Q: What does HSE06 give for trigonal Ga3As2P in #156 (keeping the In3As2P lattice)?
A: The calculated energy gap is 0.0 eV.

Q: What does PBE give for orthorhombic CdZnSiO4 in #51?
A: The calculated energy gap is 1.1 eV.

Task: estimate the PBE result for MnFeCoPd in Amm2 (-3% biaxial strain in the (001) plane).
Answer: calculated energy gap 0.0 eV

Q: What does HSE06@PBE give for tetragonal indium aluminum antimonide InAlSb2 in #115 (at 8 gigapascals)?
A: The calculated energy gap is 1.3 eV.

Q: What does HSE06@PBE give for a sheet of niobium tungsten rhenium sulfide NbWReS6 (in-plane εxx = εyy = +3.6%)?
A: The calculated energy gap is 1.1 eV.

Task: estimate the PBE result for monoclinic Sn3GeO4 in #8.
Answer: calculated energy gap 1.3 eV

Task: estimate the PBEsol result for NaFeHf2O6 in I-42m (remark: not the ground state).
Answer: calculated energy gap 0.2 eV

Q: What does PBEsol give for monoclinic Ga3B3N5As in #8 (ε_[100] = +2.4%, uniaxial)?
A: The calculated energy gap is 0.4 eV.